{"compound": "GaN(0001) fully covered by OH and H₂O in a 3:1 ratio, one per top Ga site", "system": "reaction O-H* + Ru(tmm)(CO)3 → O-Ru(CO)3(tmm·H)* (Ru(tmm)(CO)3 = tricarbonyl(trimethylenemethane)ruthenium), in-plane cell area 1.05 nm², pressure of the gas 10 Pa", "method": "transition-state theory on r²SCAN+rVV10", "remark": "this method missed its lab check on sticking probabilities; includes a surface proton's move; other bonds change too; the polar slab has an unscreened field; the product can fall back, so it assumes a further step that takes 1 s; the slab has a lower form; with estimated vibrations", "log10 of the net rate per site in s⁻¹, ignoring competing reactions (150 °C)": -14.1, "log10 of the net rate per site in s⁻¹, ignoring competing reactions (250 °C)": -14.1, "log10 of the net rate per site in s⁻¹, ignoring competing reactions (350 °C)": -14.1, "log10 of the net rate per site in s⁻¹, ignoring competing reactions (450 °C)": -14.1}
{"compound": "TiN(100) (clean surface)", "system": "reaction [C4H7O2]* + MoCl5 → Cl* + [C4H7O2]MoCl4* at a full inhibitor layer of butanoic acid (bound by nPrCOOH → C4H7O2* + ½ H2; 5.6 per nm²), in-plane cell area 1.78 nm², pressure of the gas 10 Pa", "method": "transition-state theory on r²SCAN+rVV10", "remark": "not checked against measurements; each molecule is taken to wait as the bound ion; from a constrained structure, not a true saddle; the adsorbed precursor is ionized, so this holds only at about one per cell; the final products' energy is unknown; with estimated vibrations", "log10 of the net rate per site in s⁻¹, ignoring competing reactions (250 °C)": -22.9, "log10 of the net rate per site in s⁻¹, ignoring competing reactions (400 °C)": -15.9, "log10 of the net rate per site in s⁻¹, ignoring competing reactions (550 °C)": -13.2}